First-principles data

Formula; Space group; System; Functional; Remark; κph (T = 300 K, n_def = 1 × 10²¹ cm⁻³) [W/(m K)]
4H-SiC; No. 186; Er substituting for C, 4H phase, Er displaced from the quasi-cubic C site into an interstitial-vacancy-like geometry, +3 charge state, without phonon-electron scattering, isotropic average; r2SCAN + T-matrix and Boltzmann transport; "this method missed its lab check on dopants that give free carriers; the defect's scattering is probably a little low; rough, as it's largely extrapolated to long waves"; 28.6